DFT results

According to HSE06, Tl2C2O4 (P21/c) has a calculated bandgap of 3.84 eV. According to r2SCANh, CsBiTh2O6 (#225) has a calculated bandgap of 0.26 eV. As measured, NbCoSn (F-43m) has a density of 8.54 g/cm³ (MgAgAs type, X-ray density). According to PBE, half-Heusler NbCoSn has a density ρ of 8.46 g/cm3, an energy relative to competing phases of -166 meV atom⁻¹ and an E_coh of 5.38 eV atom⁻¹. According to r²SCAN, KBe2H5 (#5) (spin polarisation off) has a formation energy per atom of -0.23 eV atom⁻¹. At the HSE06 level, LiCuMnS2 (#10) shows a calculated bandgap of 3.05 eV. At the HSE06 level, ordered Mg0.8Cd0.2Te (#160) shows a calculated minimum vertical gap between the valence and conduction bands of 2.55 eV. According to r2SCAN+U, NaMnF4 (#14) has a current spin polarization along the optimal direction of 0.0 %, a largest altermagnetic splitting between spin-up and spin-down bands of 0.00 eV, an avg. altermagnetic splitting ΔE_avg of 0.000 eV and an energy gain of the most stable altermagnetic configuration over the lowest non-altermagnetic one of -9.9 meV per magnetic atom. At the r2SCAN+U level, Li5Mn4O10 (#5) shows a formation energy per atom of -2.11 eV atom⁻¹. At the r²SCAN level, SmHg3 (#221) shows a density ρ of 12.66 g/cm3 and a N(EF) of 0.907 per eV per atom. At the r²SCAN level, Yb2AlGe2 (#127) shows an atomic volume of 21.0 A^3/atom. According to LDA, NdSmO3 (Cmc21) (compare: mixture) (remark: 4f levels left out) has a volume V calculated within the local density approximation (LDA) of 14.73 A^3/atom and a LDA-calculated formation enthalpy ΔHf at 0 K of -3.663 eV atom⁻¹. According to r2SCAN+D4, NbO2I (#62) has a formation energy per atom of -2.24 eV atom⁻¹.